First-principles data

MoZrO₄ (P-1) / r2SCAN+rVV10 / density 6.12 g/cm³ / cohesive energy 6.74 eV/atom
BiBaSb (P2₁/m) / r2SCAN+rVV10 / density 7.14 g/cm³ / energy above competing phases -5 meV/atom / cohesive energy 3.39 eV/atom / states at Fermi level 0.12 per eV per atom
CuGeAsTe (Pca2₁) / r²SCAN / density 5.79 g/cm³ / energy above competing phases 26 meV/atom / cohesive energy 3.30 eV/atom
B₂C₁₈O₄F₁₂ (P2₁/c) / r²SCAN / density 2.08 g/cm³ / energy above competing phases 222 meV/atom / cohesive energy 5.85 eV/atom
AuBi (Pmma) / r2SCAN+rVV10 / density 13.71 g/cm³ / energy above competing phases 56 meV/atom / cohesive energy 3.09 eV/atom / states at Fermi level 0.45 per eV per atom
Rh₄₈W₁₅Mg (Fmm2) / r²SCAN / density 14.26 g/cm³ / energy above competing phases -5 meV/atom / cohesive energy 6.26 eV/atom / states at Fermi level 0.70 per eV per atom
Ag2InGaSeS3 (P1) / r²SCAN / density 5.01 g/cm³ / energy above competing phases 9 meV/atom / cohesive energy 3.37 eV/atom
CoMgP₂O₇ (C2) / r2SCAN+U / density 3.61 g/cm³ / energy above competing phases 5 meV/atom
tetragonal Ru₂Ge₃ / r2SCAN+rVV10 / density 9.22 g/cm³ / energy above competing phases 7 meV/atom / cohesive energy 5.45 eV/atom [measured: Ru2Ge3 (orthorhombic, Pbcn): density = 9.23 g/cm³]
Pr3TlN (Pm-3m) / r²SCAN / density 8.14 g/cm³ / energy above competing phases -88 meV/atom / states at Fermi level 0.36 per eV per atom
CdHgMg₂S₄ (Pmn2₁) / r2SCAN+rVV10 / density 4.26 g/cm³ / energy above competing phases 41 meV/atom / cohesive energy 3.32 eV/atom
LaCa₂GeN (P4/mmm) / r²SCAN / density 4.40 g/cm³ / energy above competing phases -26 meV/atom / cohesive energy 4.43 eV/atom / states at Fermi level 0.02 per eV per atom
NbLi₂O₃ (Immm) / r²SCAN / density 4.69 g/cm³ / energy above competing phases 82 meV/atom / cohesive energy 5.56 eV/atom / states at Fermi level 0.22 per eV per atom
IrBa₃O₅ (Immm) / r²SCAN / density 7.57 g/cm³ / energy above competing phases 21 meV/atom / cohesive energy 5.32 eV/atom / states at Fermi level 0.24 per eV per atom
Sn₅Rh₄ (P-4c2) / r2SCAN+rVV10 / density 9.51 g/cm³ / energy above competing phases 35 meV/atom / cohesive energy 4.97 eV/atom / states at Fermi level 0.15 per eV per atom
rock-salt LuTe (Fm-3m) / r2SCAN+rVV10 / density 9.35 g/cm³ / cohesive energy 4.81 eV/atom / states at Fermi level 0.528 per eV per atom
AlGeSe₃ (P-31m) / r2SCAN+rVV10 / density 4.75 g/cm³ / energy above competing phases 12 meV/atom / cohesive energy 3.80 eV/atom
AlRe₂ (I4/mmm) / r²SCAN / density 15.57 g/cm³ / energy above competing phases -67 meV/atom / cohesive energy 6.53 eV/atom / states at Fermi level 0.46 per eV per atom
β-GaSe / rev-vdW-DF2 / density 4.91 g/cm³ / energy above competing phases -68 meV/atom [measured: density = 5.03 g/cm³ (hexagonal)]
TiCu₂Se₃ (C2/m) / r2SCAN+rVV10 / density 5.97 g/cm³ / energy above competing phases -11 meV/atom / cohesive energy 4.31 eV/atom
KRbO (R-3m) / vdW-DF3-opt2 / density 3.33 g/cm³ / energy above competing phases 5 meV/atom
Hf2B (R-3m) / r²SCAN / density 11.48 g/cm³ / cohesive energy 6.69 eV/atom / states at Fermi level 0.696 per eV per atom
ZnKP (P6₃/mmc) / r²SCAN / density 3.10 g/cm³ / energy above competing phases -106 meV/atom / cohesive energy 2.50 eV/atom
SbTeSe₄ (P-1) / r2SCAN+rVV10 / density 5.46 g/cm³ / energy above competing phases 82 meV/atom / cohesive energy 2.73 eV/atom